{"formula": "CH3CH2CH2CH3 adsorbed on Ni/Si-terminated NiSi(010) (axes b < a < c)", "xc": "optB88-vdW//rev-vdW-DF2", "remark": "the same calculation in rev-vdW-DF2 missed its lab check", "adsorption energy (negative if bound) [eV]": -0.49, "formation energy (against CH4(g) and H2(g)) [eV]": 1.47}
{"formula": "amorphous WO3 with 4.1 OH per nm² (a model of tungsten's native oxide)", "case": "reaction O-H* + Hf(MeCp)2Me2 → O-Hf(MeCp)2Me* + CH4 (Hf(MeCp)2Me2 = dimethylbis(methylcyclopentadienyl)hafnium), 1.46 nm² cell", "xc": "ωB97M-V//r2SCAN+rVV10", "remark": "r2SCAN+rVV10 missed its lab check on barriers; one patch of a glass that a learned potential made", "transition-state energy (relative to the separated reactants) [eV]": -0.65}
{"formula": "adsorbed SiCl2F on Si-terminated Mo5Si3(110)", "xc": "r2SCAN+rVV10//rev-vdW-DF2", "remark": "the same calculation in rev-vdW-DF2 missed its lab check", "formation energy (against HF(g), SiH4(g), HCl(g) and H2(g)) [eV]": -4.06}
{"formula": "gas-phase bond fission of SeHF yielding SeH + F", "xc": "ωB97M-V//ωB97X-D3(BJ)", "remark": "not checked against measurements", "bond dissociation energy at 0 K [eV]": 3.26}
{"formula": "titanium-doped tetragonal-phase HfO2 (P42/nmc), doping level 6.25% of cation sites", "case": "epitaxially strained to the (001) plane of the polar phase at -1% biaxial strain, in its own lowest-energy orientation, single Hf30Ti2O64 SQS", "xc": "GGA-PBEsol", "remark": "the same calculation in r2SCAN+rVV10 missed its lab check; the tetragonal cell is distorted, and is tetragonal only on average", "energy relative to the polar Pca21 film [meV per formula unit]": 54.0}
{"formula": "gas-phase reaction InH2(NMe2) → InH3 + MeN=CH2", "xc": "transition-state theory on CCSD(T)//PBE0-D3(BJ)", "remark": "not checked against measurements", "log10 of the high-pressure rate constant in s⁻¹ (200 °C)": -2.7, "log10 of the high-pressure rate constant in s⁻¹ (300 °C)": 0.1, "log10 of the high-pressure rate constant in s⁻¹ (400 °C)": 2.1}
{"formula": "amorphous SiO2 surface bearing 4.1 OH groups per nm²", "case": "reaction O-[C3H9Si]* + MoF6 → O-MoF5* + [C3H9Si]F at a full inhibitor layer of (dimethylamino)trimethylsilane (bound by SiMe3(NMe2) + H* → SiC3H9* + C2H7N; 2.8 per nm²), less one molecule per cell,, surface cell area 1.45 nm²", "xc": "HSE06-D3(BJ)//r2SCAN+rVV10", "remark": "not checked against measurements; an unconfirmed saddle; one patch of a glass that a learned potential made; the slab has a lower form", "transition-state energy (relative to the separated reactants) [eV]": 1.44, "activation barrier (from the adsorbed state) [eV]": 1.88}
{"formula": "clean ruthenium (0001) surface", "case": "reaction HfCp2Cl2 → C10H9Cl2Hf* + H* (by C-H scission; HfCp2Cl2 = dichlorobis(cyclopentadienyl)hafnium), 1.01 nm² slab cell, gas phase at 10 Pa", "xc": "transition-state theory on optB88-vdW//r2SCAN+rVV10", "remark": "r2SCAN+rVV10 missed its lab check on sticking probabilities; a higher saddle may lie on the way; a lower path may exist; other bonds change too; with estimated vibrations", "log10 of the rate constant of the reaction from the adsorbed state in s⁻¹ (250 °C)": 12.0, "log10 of the reverse rate constant in s⁻¹ (250 °C)": 7.9, "log10 of the reaction probability per collision (250 °C)": 0.0}